Calculated properties

Pb2O3 [P21/c]
functional: r2SCAN50
theoretical E_gap: 4.44 eV

LaAgMo₂O₈ [I4̄], +1.5% biaxial strain in the (001) plane
functional: DFT-HSE06
theoretical E_gap: 4.06 eV

SrMgO₂ [P4/nmm], on the lattice of BaMgO2
functional: evGW0@r2SCAN
theoretical E_gap: 4.73 eV

TiAl3-type TaNi₃, -3.6% biaxial strain in the (001) plane, other dimensions held
functional: DFT-PBEsol
theoretical E_gap: 0.00 eV

MgIrZn [I4mm]
functional: SCAN+rVV10
theoretical E_gap: 0.00 eV

Sc2SbSe [P-6m2]
functional: DFT-HSE06
theoretical E_gap: 0.00 eV

Pd₂Ag₃ [R3̄m]
functional: HISS
theoretical E_gap: 0.00 eV

Zr₂TiN [P6₃/mmc]
functional: DFT-HSE06
theoretical E_gap: 0.00 eV

LuAlO₃ [Pmc2₁]
functional: vdW-DF-cx
theoretical E_gap: 4.30 eV

Sc₄AsS₃ [I4/mmm]
functional: DFT-HSE06
theoretical E_gap: 0.00 eV

Ti₄AgC₂Sb [P6̄m2]
functional: DFT-r2SCAN
theoretical E_gap: 0.00 eV

As2S2Te [R3m]
functional: optB86b-vdW
theoretical E_gap: 0.80 eV

Sr₂Ca₂Cd₂P₂BiSb [Cm]
functional: DFT-PBEsol
theoretical E_gap: 0.38 eV

Li₄IrO₄ [C2/m]
functional: DFT-HSE06
remark: not the ground state
theoretical E_gap: 2.24 eV

In3BP4 [R3m], on the lattice of Ga3BP4
functional: DFT-PBEsol
theoretical E_gap: 0.00 eV

Y₂C electride, +1.6% biaxial strain in the (0001) plane, other dimensions held
functional: DFT-HSE06
theoretical E_gap: 0.00 eV
experiment: unstrained Y2C (R-3m): band gap = 0 eV (metallic, no gap)

Cu₂Ga₃ [P3̄m1]
functional: DFT-HSE06
theoretical E_gap: 0.00 eV

Ga₂Al₃P₄As [Imm2], +2.4% biaxial strain in the (010) plane
functional: HISS
theoretical E_gap: 2.34 eV

AgTl3As2Se2 [P-4m2], on the lattice of AgIn3As2Se2
functional: PBEsol0
remark: doubtful: the run may have ended in a false, metastable or unconverged electronic or spin state
theoretical E_gap: 0.70 eV

FeNi₂S₄ [C2/m]
functional: DFT-r2SCAN
remark: doubtful
theoretical E_gap: 0.00 eV

ScTiN [P6̄m2], on the lattice of ScZrN
functional: HSE12s
theoretical E_gap: 0.00 eV

ordered GaSb₀.₂As₀.₈ [I4̄m2]
functional: r2SCAN+D4+SOC
theoretical E_gap: 0.52 eV

TiSnS₂Se₂ [P3̄m1]
functional: r2SCAN+D3(BJ)
theoretical E_gap: 0.20 eV

Na₂YBiTe₄ [P2/m]
functional: evGW0@PBEsol
theoretical E_gap: 2.04 eV